Simulation summary

## TiAl3 [I4/mmm], I migration by the interstitial mechanism, at rest I takes a site of Al and pushes that atom out, at the highest saddle for diffusion within the (001) plane, I next to 5 Al and 3 Ti, host Al displaced off the lattice sites
r2SCAN meta-GGA results
shortest I-Al distance: 2.51 Å
shortest I-Ti distance: 2.73 Å
distance of I from the nearest ideal Al site (a vacated one): 1.56 Å

## RhAl [#221], iodine interstitial (I(i)), most stable site, I next to 2 Al and 4 Rh, host Al displaced off the lattice sites
r2SCAN meta-GGA results
shortest I-Al distance: 2.31 Å
shortest I-Rh distance: 2.41 Å
distance of I from the nearest ideal Al site (a vacated one): 1.52 Å